DFT results

With r2SCAN+U, we obtain for MgMo2O5 [Cmcm] (at 300 kelvin) a frequency at 50% cumulative lattice thermal conductivity of 66 cm^-1 and a frequency at 90% cumulative lattice thermal conductivity of 295 cm^-1.
Calculations on CaMo2O4 [Fd-3m] (at 600 kelvin) with r2SCAN+U yield a frequency at 50% cumulative lattice thermal conductivity of 67 cm^-1 and a frequency at 90% cumulative lattice thermal conductivity of 178 cm^-1.
With DFT (r2SCAN), we obtain for chalcopyrite CuGaS2 [I-42d] (at 600 K) a frequency at 50% cumulative lattice thermal conductivity of 40 cm^-1 and a frequency at 90% cumulative lattice thermal conductivity of 74 cm^-1.
Calculations on InAsS4 [I-4] (at 300 K) with r2SCAN+rVV10 yield a frequency at 50% cumulative lattice thermal conductivity of 37 cm^-1 and a frequency at 90% cumulative lattice thermal conductivity of 64 cm^-1.
Calculations on Gd3WO6Cl3 [P63/m] (at 300 kelvin) with DFT (r2SCAN) yield a frequency at 50% cumulative lattice thermal conductivity of 47 cm^-1 and a frequency at 90% cumulative lattice thermal conductivity of 369 cm^-1.
Calculations on Ca2MnTiO6 [P21/c] (at 300 kelvin) with r2SCAN+U yield a frequency at 50% cumulative lattice thermal conductivity of 94 cm^-1 and a frequency at 90% cumulative lattice thermal conductivity of 300 cm^-1.
With DFT (r2SCAN), we obtain for AgCrTiS4 [I212121] (at 300 K) a frequency at 50% cumulative lattice thermal conductivity of 42 cm^-1 and a frequency at 90% cumulative lattice thermal conductivity of 144 cm^-1.
Calculations on TiFe4Si3 [P4/mmm] (at 600 kelvin) with DFT (r2SCAN) yield a frequency at 50% cumulative lattice thermal conductivity of 208 cm^-1 and a frequency at 90% cumulative lattice thermal conductivity of 325 cm^-1.
Calculations on SnGeO3 [R-3] (at 300 kelvin) with r2SCAN+rVV10 yield a frequency at 50% cumulative lattice thermal conductivity of 47 cm^-1 and a frequency at 90% cumulative lattice thermal conductivity of 112 cm^-1.
Calculations on iron diboride (FeB2) [Pnma] (at 600 kelvin) with DFT (r2SCAN) yield a frequency at 50% cumulative lattice thermal conductivity of 173 cm^-1 and a frequency at 90% cumulative lattice thermal conductivity of 327 cm^-1.
With r2SCAN+U, we obtain for Be3Mn4Si3O12Se [P-43n] (at 300 kelvin) a frequency at 50% cumulative lattice thermal conductivity of 50 cm^-1 and a frequency at 90% cumulative lattice thermal conductivity of 136 cm^-1.
Calculations on zircon-type calcium chromate (at 600 kelvin) with DFT (r2SCAN) yield a frequency at 50% cumulative lattice thermal conductivity of 72 cm^-1 and a frequency at 90% cumulative lattice thermal conductivity of 194 cm^-1.
With DFT (r2SCAN), we obtain for KNaReH9 [Pnma] (at 300 kelvin) a frequency at 50% cumulative lattice thermal conductivity of 38 cm^-1 and a frequency at 90% cumulative lattice thermal conductivity of 71 cm^-1.
Calculations on Cu2In2Se3S [C2] (at 300 kelvin) with DFT (r2SCAN) yield a frequency at 50% cumulative lattice thermal conductivity of 26 cm^-1 and a frequency at 90% cumulative lattice thermal conductivity of 56 cm^-1.
With r2SCAN+rVV10, we obtain for Ga2Te2S [Cc] (at 300 kelvin) a frequency at 50% cumulative lattice thermal conductivity of 33 cm^-1 and a frequency at 90% cumulative lattice thermal conductivity of 66 cm^-1.
With DFT (r2SCAN), we obtain for monoclinic silver(II) oxide (at 300 kelvin) a frequency at 50% cumulative lattice thermal conductivity of 69 cm^-1 and a frequency at 90% cumulative lattice thermal conductivity of 208 cm^-1.
With DFT (r2SCAN), we obtain for AgGeTeO6 [C2/c] (at 300 kelvin) a frequency at 50% cumulative lattice thermal conductivity of 65 cm^-1 and a frequency at 90% cumulative lattice thermal conductivity of 181 cm^-1.
With DFT (r2SCAN), we obtain for Sr2HoRuO6 [P21/c] (at 300 K) a frequency at 50% cumulative lattice thermal conductivity of 60 cm^-1 and a frequency at 90% cumulative lattice thermal conductivity of 165 cm^-1.
With DFT (r2SCAN), we obtain for CaGeS2 [Pmc21] (at 600 kelvin) a frequency at 50% cumulative lattice thermal conductivity of 68 cm^-1 and a frequency at 90% cumulative lattice thermal conductivity of 210 cm^-1.
Calculations on BiSiTe3 [R-3] (at 300 kelvin) with r2SCAN+rVV10 yield a frequency at 50% cumulative lattice thermal conductivity of 25 cm^-1 and a frequency at 90% cumulative lattice thermal conductivity of 61 cm^-1.
Calculations on scheelite calcium tungstate (at 300 kelvin) with DFT (r2SCAN) yield a frequency at 50% cumulative lattice thermal conductivity of 57 cm^-1 and a frequency at 90% cumulative lattice thermal conductivity of 297 cm^-1.
With r2SCAN+U, we obtain for MgCo2V2O8 [C2/m] (at 300 K) a frequency at 50% cumulative lattice thermal conductivity of 75 cm^-1 and a frequency at 90% cumulative lattice thermal conductivity of 228 cm^-1.
Calculations on ZnPt3O6 [Cmmm] (at 300 kelvin) with DFT (r2SCAN) yield a frequency at 50% cumulative lattice thermal conductivity of 62 cm^-1 and a frequency at 90% cumulative lattice thermal conductivity of 200 cm^-1.
With r2SCAN+rVV10, we obtain for Ga5P3Te3 [Pmm2] (at 300 kelvin) a frequency at 50% cumulative lattice thermal conductivity of 54 cm^-1 and a frequency at 90% cumulative lattice thermal conductivity of 111 cm^-1.
Calculations on InGa4Sb5 [R3m] (at 300 kelvin) with r2SCAN+rVV10 yield a frequency at 50% cumulative lattice thermal conductivity of 39 cm^-1 and a frequency at 90% cumulative lattice thermal conductivity of 89 cm^-1.
Calculations on MoRu7 [P-6m2] (at 600 kelvin) with DFT (r2SCAN) yield a frequency at 50% cumulative lattice thermal conductivity of 148 cm^-1 and a frequency at 90% cumulative lattice thermal conductivity of 208 cm^-1.
Calculations on Ba2La3Si3O12F [P63/m] (at 600 K) with DFT (r2SCAN) yield a frequency at 50% cumulative lattice thermal conductivity of 44 cm^-1 and a frequency at 90% cumulative lattice thermal conductivity of 136 cm^-1.
Calculations on CuScS2 [C2/m] (at 300 kelvin) with DFT (r2SCAN) yield a frequency at 50% cumulative lattice thermal conductivity of 47 cm^-1 and a frequency at 90% cumulative lattice thermal conductivity of 130 cm^-1.
Calculations on copper(II) phosphate (Cu3(PO4)2) [P-1] (at 600 kelvin) with DFT (r2SCAN) yield a frequency at 50% cumulative lattice thermal conductivity of 77 cm^-1 and a frequency at 90% cumulative lattice thermal conductivity of 247 cm^-1.
With DFT (r2SCAN), we obtain for Be4TeO7 [F-43m] (at 300 kelvin) a frequency at 50% cumulative lattice thermal conductivity of 122 cm^-1 and a frequency at 90% cumulative lattice thermal conductivity of 405 cm^-1.
Calculations on ZnAlON [Pca21] (at 300 kelvin) with DFT (r2SCAN) yield a frequency at 50% cumulative lattice thermal conductivity of 66 cm^-1 and a frequency at 90% cumulative lattice thermal conductivity of 161 cm^-1.
Calculations on CuAu-I GaAlAs2 (at 600 kelvin) with DFT (r2SCAN) yield a frequency at 50% cumulative lattice thermal conductivity of 60 cm^-1 and a frequency at 90% cumulative lattice thermal conductivity of 121 cm^-1.